First-principles data

r²SCAN run on NdSF (001) surface (P4/nmm), S termination above Nd, from the bulk band edges (remark: 4f levels left out) finished: EA = 5.05 eV